We ran r²SCAN on an O atom (bonded to 2 Ga; 3.81 Å from the defect) at an O vacancy (charge +2; the missing O was bonded to 3 Ga; nearest metals Ga at 1.6 Å, Ga at 2.2 Å, Ga at 2.6 Å, Ga at 3.3 Å and Ga at 3.4 Å) in amorphous ternary oxide containing gallium and zinc in a mole ratio of 5 to 1 (remark: not checked against measurements; a learned potential made the glass; includes a lasting rearrangement of the glass; without the cell's charged background, about 0.2 eV higher per unit of positive charge; with the core hole its sign may differ) and found that its O 1s BE shift (initial state only) vs. mean O BE of the defect-free film is -1.11 eV and its initial-state oxygen 1s core-electron binding energy minus that of the same atom without the defect is 0.39 eV.

When an O atom (bonded to 3 In and 1 Ga; 2.58 Å from the defect) at an O vacancy holding one H (charge +1; as H on metal; the missing O was bonded to 2 In and 1 Ga; nearest metals Ga at 1.9 Å, In at 2.1 Å, In at 2.4 Å, Ga at 3.0 Å and In at 3.1 Å) in amorphous ternary oxide containing indium and gallium in a mole ratio of 2 to 1 is calculated with r²SCAN (remark: not checked against measurements; a learned potential made the glass; without the cell's charged background, about 0.2 eV higher per unit of positive charge; with the core hole its sign may differ), the O 1s BE shift (initial state only) vs. mean O BE of the defect-free film is 0.48 eV and the initial-state oxygen 1s core-electron binding energy minus that of the same atom without the defect is 0.30 eV.

When an O atom (neighbours Ga at 1.78 Å (which has 4 O), Ga at 1.83 Å (4 O), Zn at 2.05 Å (4 O); 2.4 Å from the defect) at interstitial H (charge -1; as H on metal; nearest metals Zn at 1.7 Å, Zn at 1.7 Å, Ga at 2.6 Å, Ga at 3.0 Å and Zn at 3.6 Å) in amorphous phase of In-Ga-Zn-O with 1:3:2 cation stoichiometry is calculated with r²SCAN (remark: not checked against measurements; a learned potential made the glass; usually not the lowest form at this charge; without the cell's charged background, about 0.2 eV higher per unit of positive charge; with the core hole its sign may differ), the O 1s BE shift (initial state only) vs. mean O BE of the defect-free film is 0.21 eV and the initial-state oxygen 1s core-electron binding energy minus that of the same atom without the defect is -0.64 eV.

When an O atom (bonded to 2 In and 1 Ga; 3.27 Å from the defect) at an O vacancy (charge 0; the missing O was bonded to 1 In and 2 Ga; nearest metals Ga at 1.7 Å, In at 1.8 Å, Ga at 2.4 Å, Ga at 3.4 Å and Ga at 3.4 Å) in amorphous ternary oxide containing indium and gallium in a mole ratio of 1 to 2 is calculated with r²SCAN (remark: not checked against measurements; a learned potential made the glass; it may ionize in a larger cell; with the core hole its sign may differ), the O 1s BE shift (initial state only) vs. mean O BE of the defect-free film is -0.36 eV and the initial-state oxygen 1s core-electron binding energy minus that of the same atom without the defect is -0.03 eV.

When an O atom (bonded to 2 In and 1 Ga; 2.80 Å from the defect) at an O vacancy (charge +2; the missing O was bonded to 3 In; nearest metals In at 2.7 Å, In at 2.7 Å, Ga at 2.8 Å, In at 2.9 Å and In at 3.2 Å) in amorphous ternary oxide containing indium and gallium in a mole ratio of 1 to 1 is calculated with r²SCAN (remark: not checked against measurements; a learned potential made the glass; without the cell's charged background, about 0.2 eV higher per unit of positive charge; with the core hole its sign may differ), the O 1s BE shift (initial state only) vs. mean O BE of the defect-free film is 0.07 eV and the initial-state oxygen 1s core-electron binding energy minus that of the same atom without the defect is 0.27 eV.

When an O atom (bonded to 3 Ga; 3.51 Å from the defect) at interstitial H (charge +1; as a hydroxyl; nearest metals Ga at 2.4 Å, Ga at 2.5 Å, Ga at 2.7 Å, Ga at 2.7 Å and In at 3.5 Å) in amorphous ternary oxide containing indium and gallium in a mole ratio of 1 to 5 is calculated with r²SCAN (remark: not checked against measurements; a learned potential made the glass; includes a lasting rearrangement of the glass; without the cell's charged background, about 0.2 eV higher per unit of positive charge; with the core hole its sign may differ), the O 1s BE shift (initial state only) vs. mean O BE of the defect-free film is 0.25 eV and the initial-state oxygen 1s core-electron binding energy minus that of the same atom without the defect is -0.30 eV.

We ran r²SCAN on an O atom (bonded to 1 In and 2 Ga; 3.58 Å from the defect) at interstitial H (charge -1; as a hydroxyl; nearest metals Ga at 2.4 Å, Ga at 2.5 Å, In at 2.6 Å, Ga at 2.7 Å and In at 2.9 Å) in amorphous In-Ga-Zn oxide (In:Ga:Zn = 2:3:1) (remark: not checked against measurements; a learned potential made the glass; it may ionize in a larger cell; metals trap two of the electrons, and in HSE06 such forms are almost never as stable as charge +1; without the cell's charged background, about 0.2 eV higher per unit of positive charge; with the core hole its sign may differ) and found that its O 1s BE shift (initial state only) vs. mean O BE of the defect-free film is -0.59 eV and its initial-state oxygen 1s core-electron binding energy minus that of the same atom without the defect is -0.06 eV.

When an O atom (bonded to 1 In, 1 Ga and 1 Zn; 2.73 Å from the defect) at an O vacancy holding one H (charge -1; as H on metal; the missing O was bonded to 1 In, 1 Ga and 2 Zn; nearest metals Zn at 1.6 Å, Zn at 1.8 Å, Ga at 2.2 Å, In at 2.3 Å and Zn at 2.6 Å) in amorphous phase of In-Ga-Zn-O with 1:3:6 cation stoichiometry is calculated with r²SCAN (remark: not checked against measurements; a learned potential made the glass; it may ionize in a larger cell; metals trap two of the electrons, and in HSE06 such forms are almost never as stable as charge +1; without the cell's charged background, about 0.2 eV higher per unit of positive charge; with the core hole its sign may differ), the O 1s BE shift (initial state only) vs. mean O BE of the defect-free film is -0.39 eV and the initial-state oxygen 1s core-electron binding energy minus that of the same atom without the defect is -0.06 eV.

When an O atom (bonded to 4 Zn; 3.45 Å from the defect) at an O vacancy (charge +2; the missing O was bonded to 2 In and 2 Zn; nearest metals In at 2.3 Å, In at 2.6 Å, Zn at 2.7 Å, Zn at 3.0 Å and Zn at 3.1 Å) in amorphous In-Ga-Zn oxide (In:Ga:Zn = 2:1:3) is calculated with r²SCAN (remark: not checked against measurements; a learned potential made the glass; without the cell's charged background, about 0.2 eV higher per unit of positive charge; with the core hole its sign may differ), the O 1s BE shift (initial state only) vs. mean O BE of the defect-free film is 0.53 eV and the initial-state oxygen 1s core-electron binding energy minus that of the same atom without the defect is 0.06 eV.

We ran r²SCAN on an O atom (bonded to 2 In and 2 Zn; to 2 In and 1 Zn without the defect; 2.44 Å from the defect) at an O vacancy holding one H (charge +1; as H on metal; the missing O was bonded to 2 In and 2 Zn; nearest metals Zn at 1.5 Å, In at 2.2 Å, In at 2.3 Å, Zn at 2.3 Å and Zn at 3.4 Å) in amorphous phase of In-Ga-Zn-O with 3:1:1 cation stoichiometry (remark: not checked against measurements; a learned potential made the glass; without the cell's charged background, about 0.2 eV higher per unit of positive charge; with the core hole its sign may differ) and found that its O 1s BE shift (initial state only) vs. mean O BE of the defect-free film is -0.14 eV and its initial-state oxygen 1s core-electron binding energy minus that of the same atom without the defect is 0.05 eV.

When an O atom (bonded to 2 Ga and 1 Zn; to 2 Ga and 2 Zn without the defect; 1.90 Å from the defect) at an O vacancy holding two H (charge +2; as one H on metal and a hydroxyl; the missing O was bonded to 1 In, 1 Ga and 1 Zn; nearest metals Ga at 2.1 Å, Zn at 2.2 Å, In at 2.7 Å, Ga at 2.8 Å and Zn at 3.1 Å) in amorphous phase of In-Ga-Zn-O with 1:4:1 cation stoichiometry is calculated with r²SCAN (remark: not checked against measurements; a learned potential made the glass; without the cell's charged background, about 0.2 eV higher per unit of positive charge; with the core hole its sign may differ), the O 1s BE shift (initial state only) vs. mean O BE of the defect-free film is 0.41 eV and the initial-state oxygen 1s core-electron binding energy minus that of the same atom without the defect is 0.07 eV.

We ran r²SCAN on an O atom (bonded to 3 In and 1 Ga; 3.65 Å from the defect) at interstitial H (charge -1; as a hydroxyl; nearest metals In at 2.7 Å, In at 2.9 Å, Ga at 3.1 Å, Ga at 3.2 Å and In at 3.2 Å) in amorphous phase of In-Ga-Zn-O with 1:2:1 cation stoichiometry (remark: not checked against measurements; a learned potential made the glass; metals trap two of the electrons, and in HSE06 such forms are almost never as stable as charge +1; includes a lasting rearrangement of the glass; without the cell's charged background, about 0.2 eV higher per unit of positive charge; with the core hole its sign may differ) and found that its O 1s BE shift (initial state only) vs. mean O BE of the defect-free film is -0.15 eV and its initial-state oxygen 1s core-electron binding energy minus that of the same atom without the defect is -0.29 eV.

When an O atom (neighbours Ga at 1.87 Å (which has 4 O), Ga at 1.88 Å (4 O), Ga at 2.03 Å (3 O); 2.61 Å from the defect) at an O vacancy holding one H (charge -1; as H on metal; the missing O was bonded to 2 Ga and 1 Zn; nearest metals Ga at 1.7 Å, Ga at 2.0 Å, Zn at 2.2 Å, Ga at 3.6 Å and Ga at 3.6 Å) in amorphous ternary oxide containing gallium and zinc in a mole ratio of 1 to 1 is calculated with r²SCAN (remark: not checked against measurements; a learned potential made the glass; metals trap two of the electrons; without the cell's charged background, about 0.2 eV higher per unit of positive charge; with the core hole its sign may differ), the O 1s BE shift (initial state only) vs. mean O BE of the defect-free film is -0.12 eV and the initial-state oxygen 1s core-electron binding energy minus that of the same atom without the defect is -0.47 eV.

We ran r²SCAN on an O atom (bonded to 2 In, 1 Ga and 1 Zn; to 1 In, 2 Ga and 1 Zn without the defect; 1.47 Å from the defect) at an O vacancy (charge +2; the missing O was bonded to 2 In, 1 Ga and 1 Zn; nearest metals In at 1.9 Å, Ga at 2.0 Å, In at 2.6 Å, In at 2.9 Å and Zn at 3.2 Å) in amorphous phase of In-Ga-Zn-O with 3:1:2 cation stoichiometry (remark: not checked against measurements; a learned potential made the glass; includes a lasting rearrangement of the glass; without the cell's charged background, about 0.2 eV higher per unit of positive charge; with the core hole its sign may differ) and found that its O 1s BE shift (initial state only) vs. mean O BE of the defect-free film is 0.76 eV and its initial-state oxygen 1s core-electron binding energy minus that of the same atom without the defect is 0.43 eV.

We ran r²SCAN on an O atom (bonded to 3 In; 1.83 Å from the defect) at an O vacancy holding two H (charge +2; as one H on metal and a hydroxyl; the missing O was bonded to 4 In; nearest metals In at 1.9 Å, In at 2.0 Å, In at 2.4 Å, In at 2.6 Å and In at 3.3 Å) in amorphous ternary oxide containing indium and zinc in a mole ratio of 2 to 1 (remark: not checked against measurements; a learned potential made the glass; includes a lasting rearrangement of the glass; without the cell's charged background, about 0.2 eV higher per unit of positive charge; with the core hole its sign may differ) and found that its O 1s BE shift (initial state only) vs. mean O BE of the defect-free film is 0.34 eV and its initial-state oxygen 1s core-electron binding energy minus that of the same atom without the defect is 0.25 eV.

We ran r²SCAN on an O atom (bonded to 1 In, 1 Ga and 1 Zn; 2.84 Å from the defect) at an O vacancy with one H 2.5 Å away (charge -1; as H on metal; the missing O was bonded to 1 In and 2 Zn; the metals nearest to the vacant site are Zn at 1.2 Å, In at 1.9 Å, Zn at 2.8 Å, Ga at 3.1 Å and Ga at 3.4 Å) in amorphous InGaZnO4 of low density (5.24 g/cm³) (remark: not checked against measurements; a learned potential made the glass; metals trap two of the electrons, and in HSE06 such forms are almost never as stable as charge +1; without the cell's charged background, about 0.2 eV higher per unit of positive charge; with the core hole its sign may differ) and found that its O 1s BE shift (initial state only) vs. mean O BE of the defect-free film is -0.27 eV and its initial-state oxygen 1s core-electron binding energy minus that of the same atom without the defect is -0.21 eV.

When an O atom (bonded to 2 In, 1 Ga and 1 Zn; 3.55 Å from the defect) at interstitial H (charge -1; as H on metal; nearest metals Ga at 1.7 Å, In at 2.1 Å, In at 2.1 Å, In at 2.9 Å and Ga at 3.2 Å) in amorphous In-Ga-Zn oxide (In:Ga:Zn = 3:2:1) is calculated with r²SCAN (remark: not checked against measurements; a learned potential made the glass; usually not the lowest form at this charge; without the cell's charged background, about 0.2 eV higher per unit of positive charge; with the core hole its sign may differ), the O 1s BE shift (initial state only) vs. mean O BE of the defect-free film is -0.03 eV and the initial-state oxygen 1s core-electron binding energy minus that of the same atom without the defect is -0.19 eV.

We ran r²SCAN on an O atom (bonded to 3 Ga; 3.01 Å from the defect) at an O vacancy holding one H (charge -1; as H on metal; the missing O was bonded to 3 Ga; nearest metals Ga at 1.4 Å, Ga at 1.7 Å, Ga at 2.1 Å, Ga at 3.1 Å and Ga at 3.5 Å) in Ga<sub>2</sub>O<sub>3</sub> in the amorphous state (remark: not checked against measurements; a learned potential made the glass; metals trap two of the electrons; without the cell's charged background, about 0.2 eV higher per unit of positive charge; with the core hole its sign may differ) and found that its O 1s BE shift (initial state only) vs. mean O BE of the defect-free film is -0.25 eV and its initial-state oxygen 1s core-electron binding energy minus that of the same atom without the defect is -0.32 eV.

When an O atom (bonded to 1 In, 1 Ga and 2 Zn; 3.09 Å from the defect) at an O vacancy (charge 0; the missing O was bonded to 2 In and 2 Zn; nearest metals Zn at 1.6 Å, In at 1.9 Å, In at 2.4 Å, Zn at 2.6 Å and Ga at 3.3 Å) in amorphous phase of In-Ga-Zn-O with 1:1:2 cation stoichiometry is calculated with r²SCAN (remark: not checked against measurements; a learned potential made the glass; with the core hole its sign may differ), the O 1s BE shift (initial state only) vs. mean O BE of the defect-free film is 0.45 eV and the initial-state oxygen 1s core-electron binding energy minus that of the same atom without the defect is 0.15 eV.

When an O atom (bonded to 1 In and 3 Zn; 3.51 Å from the defect) at an O vacancy holding two H (charge +2; as one H on metal and a hydroxyl; the missing O was bonded to 2 In and 2 Zn; nearest metals Zn at 1.9 Å, Zn at 1.9 Å, In at 2.6 Å, In at 2.9 Å and Zn at 3.3 Å) in amorphous ternary oxide containing indium and zinc in a mole ratio of 1 to 5 is calculated with r²SCAN (remark: not checked against measurements; a learned potential made the glass; without the cell's charged background, about 0.2 eV higher per unit of positive charge; with the core hole its sign may differ), the O 1s BE shift (initial state only) vs. mean O BE of the defect-free film is -0.01 eV and the initial-state oxygen 1s core-electron binding energy minus that of the same atom without the defect is 0.07 eV.

We ran r²SCAN on an O atom (bonded to 1 Ga and 3 Zn; 3.60 Å from the defect) at interstitial H (charge -1; as a hydroxyl; nearest metals Zn at 2.4 Å, Zn at 2.4 Å, Zn at 2.5 Å, Ga at 2.6 Å and Zn at 2.8 Å) in amorphous ternary oxide containing gallium and zinc in a mole ratio of 1 to 5 (remark: not checked against measurements; a learned potential made the glass; metals trap two of the electrons, and in HSE06 such forms are almost never as stable as charge +1; without the cell's charged background, about 0.2 eV higher per unit of positive charge; with the core hole its sign may differ) and found that its O 1s BE shift (initial state only) vs. mean O BE of the defect-free film is 0.12 eV and its initial-state oxygen 1s core-electron binding energy minus that of the same atom without the defect is 0.00 eV.

We ran r²SCAN on an O atom (of a hydroxyl; neighbours Zn at 1.88 Å (which has 4 O), In at 2.13 Å (5 O); H at 1.016 Å; 1.02 Å from the defect) at interstitial H (charge +1; as a hydroxyl; nearest metals Zn at 2.3 Å, In at 2.7 Å, Zn at 2.8 Å, In at 2.9 Å and Zn at 3.0 Å) in amorphous In-Zn oxide (In:Zn = 1:2) (remark: not checked against measurements; a learned potential made the glass; includes a lasting rearrangement of the glass; without the cell's charged background, about 0.2 eV higher per unit of positive charge; with the core hole its sign may differ) and found that its O 1s BE shift (initial state only) vs. mean O BE of the defect-free film is 0.34 eV and its initial-state oxygen 1s core-electron binding energy minus that of the same atom without the defect is 0.68 eV.

When an O atom (bonded to 1 In and 2 Zn; 2.59 Å from the defect) at interstitial H (charge -1; as H on metal; nearest metals Zn at 1.7 Å, In at 1.9 Å, Zn at 2.2 Å, In at 2.5 Å and Zn at 2.9 Å) in amorphous ternary oxide containing indium and zinc in a mole ratio of 1 to 3 is calculated with r²SCAN (remark: not checked against measurements; a learned potential made the glass; usually not the lowest form at this charge; without the cell's charged background, about 0.2 eV higher per unit of positive charge; with the core hole its sign may differ), the O 1s BE shift (initial state only) vs. mean O BE of the defect-free film is -0.37 eV and the initial-state oxygen 1s core-electron binding energy minus that of the same atom without the defect is -0.04 eV.

We ran r²SCAN on an O atom (neighbours Zn at 1.89 Å (which has 4 O), Zn at 1.93 Å (4 O), Zn at 1.98 Å (4 O), Zn at 2.07 Å (4 O); 3.54 Å from the defect) at an O vacancy holding two H (charge 0; as two H on metals; the missing O was bonded to 1 Ga and 3 Zn; nearest metals Ga at 1.8 Å, Zn at 2.1 Å, Zn at 2.2 Å, Zn at 3.1 Å and Zn at 3.2 Å) in amorphous Ga-Zn oxide (Ga:Zn = 1:2) (remark: not checked against measurements; a learned potential made the glass; includes a lasting rearrangement of the glass; with the core hole its sign may differ) and found that its O 1s BE shift (initial state only) vs. mean O BE of the defect-free film is 0.01 eV and its initial-state oxygen 1s core-electron binding energy minus that of the same atom without the defect is 0.88 eV.

We ran r²SCAN on an O atom (bonded to 3 In; 3.93 Å from the defect) at an O vacancy (charge +2; the missing O was bonded to 4 In; nearest metals In at 2.0 Å, In at 2.5 Å, In at 2.9 Å, In at 3.0 Å and Zn at 3.2 Å) in amorphous ternary oxide containing indium and zinc in a mole ratio of 5 to 1 (remark: not checked against measurements; a learned potential made the glass; includes a lasting rearrangement of the glass; without the cell's charged background, about 0.2 eV higher per unit of positive charge; with the core hole its sign may differ) and found that its O 1s BE shift (initial state only) vs. mean O BE of the defect-free film is -0.01 eV and its initial-state oxygen 1s core-electron binding energy minus that of the same atom without the defect is -0.45 eV.

We ran r²SCAN on an O atom (bonded to 4 In; 3.34 Å from the defect) at an O vacancy with one H 2.3 Å away (charge -1; as H on metal; the missing O was bonded to 1 In and 3 Zn; the metals nearest to the vacant site are In at 1.5 Å, Zn at 1.7 Å, Zn at 1.9 Å, Zn at 2.4 Å and Zn at 3.4 Å) in amorphous ternary oxide containing indium and zinc in a mole ratio of 1 to 1 (remark: not checked against measurements; a learned potential made the glass; it may ionize in a larger cell; metals trap two of the electrons, and in HSE06 such forms are almost never as stable as charge +1; without the cell's charged background, about 0.2 eV higher per unit of positive charge; with the core hole its sign may differ) and found that its O 1s BE shift (initial state only) vs. mean O BE of the defect-free film is -0.14 eV and its initial-state oxygen 1s core-electron binding energy minus that of the same atom without the defect is 0.02 eV.

When an O atom (neighbours Ga at 1.82 Å (which has 4 O), In at 2.11 Å (6 O), In at 2.30 Å (5 O); 3.31 Å from the defect) at an O vacancy holding one H (charge +1; as H on metal; the missing O was bonded to 4 In; nearest metals In at 2.0 Å, In at 2.0 Å, In at 2.3 Å, In at 3.6 Å and In at 3.6 Å) in amorphous phase of In-Ga-Zn-O with 5:1:3 cation stoichiometry is calculated with r²SCAN (remark: not checked against measurements; a learned potential made the glass; without the cell's charged background, about 0.2 eV higher per unit of positive charge; with the core hole its sign may differ), the O 1s BE shift (initial state only) vs. mean O BE of the defect-free film is -0.48 eV and the initial-state oxygen 1s core-electron binding energy minus that of the same atom without the defect is -0.65 eV.

When an O atom (bonded to 2 In and 1 Zn; to 3 In and 1 Zn without the defect; 3.06 Å from the defect) at an O vacancy (charge +2; the missing O was bonded to 1 In and 2 Ga; nearest metals Ga at 1.7 Å, Ga at 2.2 Å, In at 2.3 Å, Zn at 3.1 Å and In at 3.3 Å) in amorphous In-Ga-Zn oxide (In:Ga:Zn = 2:1:1) is calculated with r²SCAN (remark: not checked against measurements; a learned potential made the glass; includes a lasting rearrangement of the glass; without the cell's charged background, about 0.2 eV higher per unit of positive charge; with the core hole its sign may differ), the O 1s BE shift (initial state only) vs. mean O BE of the defect-free film is -0.14 eV and the initial-state oxygen 1s core-electron binding energy minus that of the same atom without the defect is -0.33 eV.

We ran r²SCAN on an O atom (bonded to 2 Ga and 2 Zn; 3.51 Å from the defect) at an O vacancy with one H 3.0 Å away (charge -1; as H on metal; the missing O was bonded to 2 Ga and 2 Zn; the metals nearest to the vacant site are Ga at 1.1 Å, Ga at 1.7 Å, Zn at 2.5 Å, Ga at 3.2 Å and Zn at 3.4 Å) in amorphous Ga-Zn oxide (Ga:Zn = 2:1) (remark: not checked against measurements; a learned potential made the glass; metals trap two of the electrons; includes a lasting rearrangement of the glass; without the cell's charged background, about 0.2 eV higher per unit of positive charge; with the core hole its sign may differ) and found that its O 1s BE shift (initial state only) vs. mean O BE of the defect-free film is -0.08 eV and its initial-state oxygen 1s core-electron binding energy minus that of the same atom without the defect is -0.25 eV.

When an O atom (bonded to 3 In; 3.32 Å from the defect) at an O vacancy with one H 3.1 Å away (charge -1; as H on metal; the missing O was bonded to 4 In; the metals nearest to the vacant site are In at 1.7 Å, In at 1.9 Å, In at 2.2 Å, In at 3.1 Å and In at 3.7 Å) in amorphous phase of In-Ga-Zn-O with 10:1:1 cation stoichiometry is calculated with r²SCAN (remark: not checked against measurements; a learned potential made the glass; it may ionize in a larger cell; metals trap two of the electrons, and in HSE06 such forms are almost never as stable as charge +1; without the cell's charged background, about 0.2 eV higher per unit of positive charge; with the core hole its sign may differ), the O 1s BE shift (initial state only) vs. mean O BE of the defect-free film is -0.14 eV and the initial-state oxygen 1s core-electron binding energy minus that of the same atom without the defect is -0.14 eV.

We ran r²SCAN on an O atom (bonded to 3 In; 2.53 Å from the defect) at an O vacancy holding one H (charge +1; as H on metal; the missing O was bonded to 3 In and 1 Ga; nearest metals In at 2.1 Å, Ga at 2.2 Å, In at 2.2 Å, In at 2.5 Å and In at 3.4 Å) in amorphous ternary oxide containing indium and gallium in a mole ratio of 3 to 1 (remark: not checked against measurements; a learned potential made the glass; without the cell's charged background, about 0.2 eV higher per unit of positive charge; with the core hole its sign may differ) and found that its O 1s BE shift (initial state only) vs. mean O BE of the defect-free film is -0.15 eV and its initial-state oxygen 1s core-electron binding energy minus that of the same atom without the defect is 0.31 eV.